[PBE+D3(BJ)] monoclinic AlGaO₃ (space group Cm), point defect N_O (next to 1 Al and 2 Ga), on 1 of 18 sublattice sites (remark: doubtful: it includes the strain energy of another functional's geometry): substitution energy = 4.06 eV
[DFT-PBE] rhombohedral AlGaO₆Sc₂ (space group R3), point defect Alᵢ⁰, simulation box of 40 atoms: net spin moment of the cell = 0.922 μB, largest spin moment on one atom = 0.201 μB
[DFT-PBEsol] monoclinic Li₂NbO₆Ta (space group C2/m): lattice constant a = 5.040 Å, lattice constant b = 9.596 Å, lattice constant c = 10.09 Å, density = 5.348 g/cm³, mean distance to the nearest neighbour = 1.976 Å, β of the conventional cell = 102.4 °
[DFT-PBEsol] tetragonal HfSiV (space group P4/nmm), point defect Ge_Si, on 1 of 8 sublattice sites: density of states within about 0.4 eV of the Fermi level = 0.478 states/eV per atom
[r2SCAN+D3(BJ)] trigonal Hf₂S₃Se₃Zr (space group P3m1), point defect Zr_Hf⁰ (site 1 of 2), supercell size: 36 atoms, reference: pure elements: formation energy = 0.02 eV
[DFT-PBE] rhombohedral GaO₃Y (space group R3c): formation energy = -2.62 eV/atom
[DFT-PBE] rhombohedral ordered Hg₀.₈Zn₀.₂Se (space group R3m), (11-20)-oriented surface, 4.3 Å thick film: electron affinity = 4.06 eV
[DFT-PBE] tetragonal CuHf₂Sb₃ (space group P-4m2), point defect V_Sb⁰ (5-fold site), simulation box of 24 atoms: density of states within about 0.4 eV of the Fermi level = 0.596 states/eV per atom
[r2SCAN+D3(BJ)] trigonal NbS₇SeTa₃ (space group P3m1), point defect V_S⁰ (site 5 of 7), simulation box of 36 atoms: density of states within about 0.4 eV of the Fermi level = 0.554 states/eV per atom
[DFT-PBEsol] L12 MnNi3 (space group Pm-3m), (111) surface, 4.0 Å film: density of states within about 0.2 eV of the Fermi level = 1.187 states/eV per atom, largest spin moment on one atom = 3.477 μB
[HSEsol] Hf3ZrP4I4 (space group P3m1) (remark: doubtful: it includes the strain energy of another functional's geometry): energy of mixing from ZrPI and HfPI in the P3m1 structure = -0.074 meV/atom
[DFT-PBE] tetragonal GeHf₂ (space group I4/mcm), point defect Oᵢ⁰, simulation box of 24 atoms: density of states within about 0.4 eV of the Fermi level = 0.417 states/eV per atom
[PBE+D3(BJ)] trigonal ordered WS₀.₂₅Se₁.₇₅ (space group P3m1), point defect Se_W⁰ (site 1 of 4), simulation box of 36 atoms: mean outward shift of the defect site's first shell of neighbours = 0.126 Å, largest shift of a host atom = 0.202 Å
[DFT-PBE] GaAl2As3 (space group P3m1), (11-20) surface, 8.0 Å film: electron affinity = 4.16 eV
[RPBE] monoclinic NbO₅V (space group Cm), (010)-oriented surface, 9.3 Å thick film (remark: doubtful: it includes the strain energy of another functional's geometry): surface energy = 0.44 J/m2
[DFT-PBE] MgSiP2 (space group R-3m), (10-10) surface, 4.1 Å film: density of states within about 0.2 eV of the Fermi level = 0.397 states/eV per atom